{"formula": "BaPt₂Zn₂", "sg": "I4/mmm, #139", "xc": "DFT-PBEsol", "volume per atom [Å3/atom]": 20.3}
{"formula": "Ag4Cu2Ni3", "sg": "Cm", "xc": "DFT (r2SCAN)", "volume per atom [Å3/atom]": 13.7}
{"formula": "WAg", "sg": "Cmme", "xc": "EAM (force field)", "volume per atom [Å3/atom]": 17.0}
{"formula": "SnTiO₃", "sg": "P2₁/m, #11", "xc": "hybrid DFT (HSE06)", "volume per atom [Å3/atom]": 15.0}